HSE06 hybrid DFT run on Hg5Zn3Te8 in P1 finished: calculated largest energy gap near the Fermi level = 0.576 eV, calculated highest occupied to lowest unoccupied eigenvalue gap = 0.576 eV
rMS-RPBEl run on Pd3Se4 in C2/m, no. 12, (110) face, slab thickness = 10.9 Å (remark: doubtful: it includes the strain energy of another functional's geometry) finished: surface energy γ = 0.29 J m-2
r2SCAN+SOC run on FrNaH2 in P4/nmm, no. 129, (100) face, slab thickness = 18.0 Å finished: ionization potential = 3.80 eV
r2SCAN meta-GGA run on Rb3MnH5 in I4/mcm, no. 140, substitutional chromium on the manganese site (Cr_Mn), 1 in every 4 substituted (remark: not the ground state) finished: cell parameter a = 7.883 Å, lattice constant c = 12.14 Å, average distance from the impurity site to the 4 nearest atoms = 1.765 Å, relative change in volume per atom = 0.157 %